DFT results

transition-state theory on r²SCAN+rVV10 run on amorphous SiO2 film surface with an areal OH density of 4.1/nm², reaction O-H* + Hf(MeCp)2Me(OMe) → O-Hf(MeCp)2(OMe)* + CH4 (Hf(MeCp)2Me(OMe) = methoxo(methyl)bis(methylcyclopentadienyl)hafnium) at a full inhibitor layer of (dimethylamino)trimethylsilane (bound by SiMe3(NMe2) + H* → SiC3H9* + C2H7N; 2.8 per nm²), lateral cell area 1.45 nm², under 10 Pa of gas (remark: not checked against measurements; a structure isn't fully relaxed; from a constrained structure, not a true saddle; one patch of a glass that a learned potential made; the final products' energy is unknown; the slab has a lower form; with estimated vibrations) finished: log10 of the net rate per site in s⁻¹ at 150 °C, ignoring competing reactions = -36.9, log10 of the net rate per site in s⁻¹ at 250 °C, ignoring competing reactions = -30.6, log10 of the net rate per site in s⁻¹ at 350 °C, ignoring competing reactions = -26.3